a parallel bilayer of MgBr2 on ZrSe2 sliding from AbC AbC to AbC BcA stacking, sites lettered from the bottom, anions in capitals, strained to a common lattice / r2SCAN+rVV10 (remark: not checked against measurements) / sliding energy barrier from AbC AbC stacking 16.87 meV per unit cell / areal energy barrier to sliding, leaving the AbC AbC stacking configuration 1.347 meV/Å^2 / sliding energy barrier from AbC BcA stacking 7.68 meV per unit cell / maximum interlayer shear stress for sliding out of AbC AbC stacking 281 MPa
bilayer SnS2 in antiparallel alignment as it slides from the AbC AcB to the AbC BaC configuration, 2 GPa pressure applied perpendicular to the layers, first letter is the lowest site, anion sites in capitals / optB86b-vdW (remark: not checked against measurements; this method probably binds layers somewhat too strongly) / barrier to relative in-plane translation of the layers 38.61 meV per unit cell / sliding barrier per area ΔE/A 3.311 meV/Å^2
a bilayer of α-In2Se3-type In2S3 (fourfold side up) on α-In2Se3-type In2S3 (fourfold side down) sliding from AbBcA BaCcB to AbBcA CbAaC stacking, at -2% biaxial strain, sites lettered from the bottom, anions in capitals / LDA (remark: not checked against measurements; a layer's own planes slip at some shifts, so it may keep its form only by symmetry; a change to the β form may be easier than sliding) / barrier to relative in-plane translation of the layers 19.10 meV per unit cell / sliding barrier per area ΔE/A 1.570 meV/Å^2